First-principles data

According to r2SCAN+U, Fe₁₂V₅O₂₆(PO₄) (C2) has a mean altermagnetic splitting of 0.031 eV and a lead of the best altermagnetic order over the best other of 12.2 meV per magnetic atom.
According to r²SCAN, ferric selenide (R-3c) has a mean altermagnetic splitting of 0.097 eV and a lead of the best altermagnetic order over the best other of 143.7 meV per magnetic atom.